DFT results

Ir incorporated on the Al sublattice in CsCl-type ruthenium monoaluminide was studied in DFT (PBEsol) (remark: not checked against measurements), where its change in formation energy at a hydrostatic volume change of -1.5% equals 53 meV, its change in formation energy at a hydrostatic volume change of +1.5% equals -46 meV, its change in formation energy at -2% biaxial strain in the (001) plane equals 60 meV, its change in formation energy at +2% biaxial strain in the (001) plane equals -72 meV, its change in formation energy at -1% strain under uniaxial stress along [100] equals 11 meV and its change in formation energy at +1% strain under uniaxial stress along [100] equals -13 meV.
NaLi5Sn4 (R3m) (r2SCAN structure) was studied in PBEsol + Boltzmann transport with a constant mean free path (remark: the same calculation in r2SCAN missed its lab check), where its apparent carrier density from the size of the mean Hall coefficient at 295 K equals 0.845 ×10²² cm⁻³ and its Hall mobility at 295 K per nm of mean free path equals 2.08 cm²/(V s).
Within DFT (r2SCAN), an O atom (bonded to 2 In and 1 Ga; 3.68 Å from the defect) at an O vacancy (charge +2; the missing O was bonded to 1 In, 1 Ga and 1 Zn; nearest metals In at 2.6 Å, Zn at 2.9 Å and Zn at 3.4 Å) in low-density non-crystalline InGaZnO4 (mass density 5.24 g/cm³) (remark: such values missed their lab check; a learned potential made the glass; includes a lasting rearrangement of the glass) is found to have a quadrupole coupling C_Q of ¹⁷O of 4.69 MHz and a field-gradient asymmetry η of 0.54.
Within RPBE on rescaled rev-vdW-DF2 geometries, Mg in place of one Ir atom in the top plane of the Ir(100) surface (remark: the same calculation in rev-vdW-DF2 missed its lab check on pure metals; the real surface reconstructs, unlike this one) is found to have a substitution energy (Mg taken from solid Mg, Ir returned to solid Ir) of -1.46 eV and a segregation energy (from the like site 3.8 Å deep, negative if this site is favored) of -0.90 eV.